DFT results

r2SCAN+D3(BJ)-ATM predicts that NaGeCl$_3$ [R3c, rhombohedral] (+0.75% (0001) biaxial strain) has a cell volume per atom of 28.8 Å3/atom.
HSE06 hybrid DFT predicts that YPd5Ge [P4/mmm] has an E$_{form}$ of -0.95 eV/atom.
r2SCAN meta-GGA gives Ti2PdZn [I4/mmm] a resistivity–mean free path product in the basal plane of 5.686 10⁻¹⁶ Ω m² and a ρ × λ parallel to the c axis of 8.275 10⁻¹⁶ Ω m².
GAM predicts that BaMg$_2$O$_3$ [Immm, orthorhombic] has a cell volume per atom of 13.8 Å3/atom.